[DFT (PBEsol)] Cs2OsO2F4 in C2/m, #12, ε = +2.4% along [001], all other strain components zero (remark: without LO-TO splitting): ω_max(Γ) = 925 cm⁻¹
[PET-OMAD-S (machine-learned potential)] HfRhBi in F-43m: aggregate compressional wave velocity VP = 4.007 km/s, isotropic aggregate VS = 2.048 km/s, ΘD (elastic) = 246.9 K